- isolated Au atom on a suspended pristine 1T-HfSe₂ monolayer, where it lands: r²SCAN+rVV10 q_Bader(Au) -0.24 e, r_min(Au–Se) 2.42 angstrom, r_min(Au–Hf) 2.73 angstrom
- reaction RuH(g) → Ru(g) + H(g): r²SCAN-D4//ωB97X-D3(BJ) (remark: not checked against measurements; an atom's spin-orbit lowering may be too small) bond dissociation energy at 0 K 2.70 eV
- reaction C₂F₅CH₂OH(g) + e⁻ → CF₃CF₂CHOH(g) + H⁻(g), parent molecule: 2,2,3,3,3-pentafluoro-1-propanol: ωB97M-V//ωB97X-D3(BJ) (remark: not checked against measurements) thermochemical threshold at 0 K 3.23 eV
- β-Si₃N₄ (0001) facet functionalized with NH₂ at 6.0/nm² and NH at 6.0/nm², Si atom (in C5H13O2Si; bonded to 2 O and C, and to N of the surface) of the adsorbed product of the step N-H* + Si(nPr)(OMe)3 → N-Si(nPr)(OMe)2* + MeOH, coverage 0.67 per nm²: r²SCAN ΔSCF on r²SCAN+rVV10 geometries (remark: its lab check passed, but had no case like this; the product may have lower forms) Si 2p3/2 BE (vs. E_vac of the adsorbate-free surface, one-point calibration to experiment) 105.59 eV, Si 2p3/2 core-level shift with respect to the substrate line 0.92 eV, initial-state contribution to the Si 2p3/2 core-level shift relative to the substrate peak 0.32 eV, final-state (screening) contribution to the Si 2p3/2 binding energy shift from the substrate line 0.60 eV
- O-covered Ru(10-10) at a coverage of 17.4 O atoms/nm², starting from the clean surface, reaction 1/2 O2(g) → O(surface), 0.92 nm² cell: r²SCAN+rVV10 (remark: this method missed its lab check; a rebuilt layer, which a real surface needn't reach; r2SCAN+rVV10's magnetism here may be an artefact) mean ΔE_rxn from zero up to this coverage -2.15 eV, avg. reaction energy, initial coverage 13.1 nm⁻², final coverage as stated -1.29 eV
- (101) face of alpha-cristobalite SiO₂ carrying 4.9 hydroxyls per square nanometre as single silanols, O atom (in CH3Cl2HfO; bonded to C and Hf; accepting an H bond from O) of the adsorbed product of the step O-HfCl3* + MeOH → O-HfCl2(OMe)* + HCl (earlier: HfCl4 binds at O-H and loses Cl as HCl), coverage 0.61 per nm²: PBEsol ΔSCF on r²SCAN+rVV10 geometries (remark: its lab check passed, but had no case like this; the product may have lower forms) O 1s BE (vs. E_vac of the adsorbate-free surface, one-point calibration to experiment) 537.54 eV, O 1s core-level shift with respect to the substrate line -0.41 eV
- the reaction Rh(acac)3(g) + 24 N2O(g) → Rh(s) + 15 CO2(g) + 21/2 H2(g) + 24 N2(g), acac: acetylacetonate: r²SCAN+rVV10//rev-vdW-DF2 (remark: this method missed its lab check, putting depositions too far uphill) electronic energy change of the reaction, ΔE -53.31 eV, thermodynamic driving force as ΔG of reaction at 200 °C, each gas at 1 bar -72.62 eV, thermodynamic driving force as ΔG of reaction at 300 °C, each gas at 1 bar -75.99 eV, thermodynamic driving force as ΔG of reaction at 400 °C, each gas at 1 bar -79.42 eV
- the reaction cyclo[CH(SiH)CHCHCHCH]* → cyclo[CH(Si)CHCHCHCH]* + H* on Ni/Si-terminated NiSi(111): harmonic transition-state theory on RPBE//rev-vdW-DF2 (remark: the saddle is mainly another motion than the bond's breaking) base-10 logarithm of the forward reaction rate constant in s⁻¹ at 200 °C 8.6, base-10 logarithm of the forward reaction rate constant in s⁻¹ at 300 °C 9.6, base-10 logarithm of the forward reaction rate constant in s⁻¹ at 400 °C 10.3, 300 °C reverse rate constant per site at unit coverages, log10(k/s⁻¹) 2.4
- a shorted capacitor of polar (Pca21) Hf0.5Zr0.5O2 (001) between N-ended NbN(111) electrodes, 8 cation planes thick, ordered alloy, rock-salt NbN strained to fit the film, abrupt single-domain model, polarization counted from cubic fluorite, planes counted from the interface that the polarization points away from: r²SCAN+rVV10 (remark: not checked against measurements; an electrode reconstructed) out-of-plane polar cation–anion displacement in cation layer 2 0.41 angstrom, out-of-plane polar cation–anion displacement in cation layer 3 0.36 angstrom, out-of-plane polar cation–anion displacement in cation layer 4 0.37 angstrom, out-of-plane polar cation–anion displacement in cation layer 5 0.38 angstrom, out-of-plane polar cation–anion displacement in cation layer 6 0.39 angstrom, out-of-plane polar cation–anion displacement in cation layer 7 0.40 angstrom
- Ti₂CN (I4₁/amd), vacancy-mediated W diffusion on the Ti sublattice, an ordered alloy: PBEsol on r²SCAN geometries (remark: the same calculation in r2SCAN missed its lab check; diffusion in real samples may be far faster) Ea for diffusion, equilibrium cv, vs. bulk Ti 10.54 eV
- isolated neutral Mo–Pb atom pair, lowest electronic state found, relative to the separate atoms: scalar-relativistic Hartree-Fock (remark: not checked against measurements; lacks spin-orbit coupling, which matters here) interaction energy at a separation of 1.1 Å 196.9 eV, interaction energy at a separation of 1.2 Å 133.2 eV, interaction energy at a separation of 1.3 Å 91.95 eV, interaction energy at a separation of 1.4 Å 63.91 eV, interaction energy at a separation of 1.5 Å 44.39 eV, interaction energy at a separation of 1.6 Å 30.27 eV
- copper (Fm-3m), Fᵢ diffusion: r²SCAN+rVV10 + harmonic transition-state theory on rescaled r²SCAN geometries and vibrations (remark: not checked against measurements; most of the impurity would be trapped at vacancies, so a measured diffusivity would be lower) log₁₀ D (D in m²/s) at 100 °C -9.8, log₁₀ D (D in m²/s) at 400 °C -8.5, log₁₀ D (D in m²/s) at 800 °C -7.8, diffusion activation energy Q (from the slope of the Arrhenius plot at 400 °C) 0.22 eV, log10 of the diffusion pre-exponential factor D0 (m²/s) at 400 °C -6.8
- amorphous HfO₂ with 6.7 OH/nm², reaction O-H* + PH3 → O-PH2* + H2, 1.19 nm² cell: HSE06-D3(BJ)//r²SCAN+rVV10 (remark: not checked against measurements; one patch of a glass that a learned potential made) reaction energy with the products still adsorbed, referenced to the separated reactants -0.11 eV, reaction energy including product desorption, relative to the separated reactants 0.00 eV, E_des of the gaseous product 0.11 eV
- amorphous 2:1:2 indium-gallium-zinc oxide, O atom (bonded to 1 In and 2 Zn at 1.87 to 2.09 Å), defect-free, quenched sample 4: LAK on r²SCAN geometries (remark: such values missed their lab check; a learned potential made the glass) ¹⁷O quadrupole coupling constant (C_Q) 4.35 MHz
- gaseous Zn(iBu), name: isobutylzinc: ωB97X-D3(BJ) net atomic charge of zinc in the Hirshfeld scheme 0.17 e, Hirshfeld charge on the isobutyl ligand -0.18 e, integrated spin density on the Zn atom (Hirshfeld partitioning) 0.72, Hirshfeld spin population on the isobutyl ligand 0.28
- aluminum nitride, H interstitial next to a N monovacancy, charge -2, atom: Al with 1 H at 1.63 Å and 3 N at 1.97 to 2.02 Å, 1.6 Å from the defect: PBEsol ΔSCF on r²SCAN geometries (remark: such values missed their lab check, which had only other elements) Al 2p BE shift vs. pristine crystal -1.39 eV